Calculated properties

PBEsol+D3(BJ) predicts that silicon tetrahydride [No. 15] (pressure: 8 GPa) has a median energy of the optical transitions of 6.999 eV.

DFT (r2SCAN) predicts that BeNa2GeS4 [No. 82] (cell parameters taken from BeAg2GeS4) has a median energy of the optical transitions of 7.233 eV.

DFT (LDA) gives Sn3PbO8 [No. 6] (biaxially strained by +1% in the (001) plane) a median energy of the optical transitions of 5.943 eV.

GW (G₀W₀@PBE) predicts that WTeO6 [R-3] has a median energy of the optical transitions of 6.876 eV.

MS2 predicts that discandium trisulfide [No. 166] has a median energy of the optical transitions of 4.981 eV.

DFT (r2SCAN) gives NaLiRaSnS4 [No. 82] a median energy of the optical transitions of 6.614 eV.

DFT (PBEsol) gives CuSiAsS [No. 160] a median energy of the optical transitions of 3.761 eV.

DFT (PBEsol) predicts that Pb6S2SeTe3 [No. 12] has a median energy of the optical transitions of 2.150 eV.

DFT (r2SCAN) gives ZnInAsSe [No. 160] ((0001) plane strained biaxially by +4.5%, remaining dimensions unchanged) a median energy of the optical transitions of 3.685 eV, an energy relative to the unstrained cell of 41.04 meV/atom and a mean in-plane stress, positive in tension of 5.174 GPa.

SCAN+rVV10 gives KBaP [No. 216] a median energy of the optical transitions of 3.872 eV.

DFT (PBEsol) gives ScCuO3 [No. 57] (cell parameters taken from YCuO3) a median energy of the optical transitions of 2.428 eV.

LAK predicts that Mg2InSbO6 [No. 146] has a median energy of the optical transitions of 10.16 eV.